Computed values

Within r²SCAN, Fe₃ScZr₂ (P4/mmm) is found to have a log-log slope of magnetic moment versus volume of 2.10 and a K of 101 GPa.
CrNi₁₄Ti (P4/mmm) was studied in r²SCAN, where its average Bader volume per Ti atom equals 8.7 Å^3, its average Bader volume per Cr atom equals 9.7 Å^3 and its average Bader volume per Ni atom equals 11.1 Å^3.